Task: estimate the WC result for the (1 0 0) surface plane of BaAg₄Sb₂ (space group P4₂/mnm) (12.7 Å slab).
Answer: work function Φ 4.2 eV

Q: What does MACE-MPA-0 (machine-learned potential) give for Rb₂In₂As₂O (space group C2/m)?
A: The bulk modulus B_0 is 25 GPa.

Q: What does r2SCAN meta-GGA give for a S_{Se} center (site 2 of 4) in KAsSe₂ (space group Cc) (1 out of 16)?
A: The ΔE_sub is -0.1 eV.

Task: estimate the optB88-vdW result for a Ta_{W} center in WAs₂ (space group C2/m) (25% Ta doping).
Answer: electronic DOS in a window of about ±0.4 eV centered on the Fermi energy 0.462 states/eV per atom